- Ru solute at the Σ9(114)[1-10] STGB in bcc W, optimal segregation site, A = 0.85 nm² per solute atom: r2SCAN meta-GGA shortest Ru-W distance from the solute 2.53 angstrom, atoms-in-molecules (AIM) charge of the Ru solute atom -1.03 e, Voronoi volume of the Ru solute 15.1 Å³